Simulation summary

At the hybrid DFT (HSE06) level, the neutral point defect Zn_{i} in GaNiZn (#47) (36-atom cell) shows a density of electronic states g(E) within roughly 0.4 eV on either side of the Fermi level of 0.273 states/eV per atom.
According to MACE-MPA-0 (machine-learned potential), the neutral point defect H_{i} in CCrN4Ti4 (#166) (40-atom cell, from the pure elements) has a ΔEf of 1.40 eV.
At the hybrid DFT (HSE06) level, the point defect Mn_{Cr} (site 1 of 2) in CrN2Ti (#164) (1 in 12) (remark: not the ground state) shows a substitution energy of 0.70 eV.
According to DFT (r2SCAN), a CuHfSc(110) slab (#107) (4.4 Å film) has a density of electronic states g(E) within roughly 0.2 eV on either side of the Fermi level of 0.833 states/eV per atom.
According to MS-PBEl, D019 WIr3 (P63/mmc) has a density of electronic states g(E) within roughly 0.4 eV on either side of the Fermi level of 0.538 states/eV per atom.
According to vdW-DF-cx, an AsLaNiRhSn(100) slab (#129) (4.3 Å film) (remark: doubtful: it includes the strain energy of another functional's geometry) has an E_surf of 1.30 J/m^2.
At the DFT (r2SCAN) level, Co12GaSi6Zr2 (#1) (middle pair) shows a pair interaction energy (negative = attractive) of 0.745 eV.
According to DFT (r2SCAN), an AlCr5(110) slab (#123) (6.1 Å film) (remark: doubtful) has a calculated energy gap of 0.00 eV.